DFT results

According to r²SCAN ΔSCF on r²SCAN+rVV10 geometries, a surface Zn atom (bonded to 4 O; 1.3 Å below the adsorbate-free surface's top heavy atom; one of 2 alike) beside reacted EtOH (split into C2H5O (on Zn) and H (on O)) on (0001)-oriented wurtzite-phase ZnO, surface-hydroxylated to 5.6 bridging OH groups/nm² (coverage 0.92 × 10¹⁴ cm⁻²) (remark: the slab has an unscreened polarization field; the slab's own field lowers the top's lines by roughly 0.2 eV against the substrate's; its calibration, in a metal, may not carry over; other products may be lower) has an EB(Zn 2p3/2) (adsorbate-free surface E_vac = 0, calibrated to one experimental line) of 1024.70 eV.

At the HSE06 ΔSCF on r²SCAN+rVV10 geometries level, a surface Zn atom (bonded to 3 O, and to Cl of the adsorbate; 0.8 Å below the adsorbate-free surface's top heavy atom) beside intact adsorbed Si2Cl6 on non-crystalline InGaZnO4 carrying 6.9 OH per nm² of surface (coverage 0.86 × 10¹⁴ cm⁻²) (remark: its lab check passed, but had no case like this; one small patch, and a learned potential made the glass; the surface is metastable, as it has a lower form; its calibration, in a metal, may not carry over; at best metastable, as a reacted form is lower; a bond of the surface opens) shows an EB(Zn 2p3/2) (adsorbate-free surface E_vac = 0, calibrated to one experimental line) of 1026.90 eV.